Computed values

Sc2ZrPdCu2Al3 (Amm2) | PBEsol | calculated band gap 0.0 eV
tetragonal K2Cd2F4BrCl (#107) | r2SCAN | density 3.741 g/cm³ | mean distance to the nearest neighbour 2.371 Å | lattice constant a 5.988 Å | lattice constant c 12.24 Å | mean distance from the K site to its 4 nearest neighbours 2.665 Å
orthorhombic Hf3Ti2In (#65), at 1.5 GPa | r2SCAN | density of states within about 0.2 eV of the Fermi level 1.111 states/eV per atom
orthorhombic ordered Si0.5Sn0.5O2 (#65) | HISS | calculated smallest direct gap 5.419 eV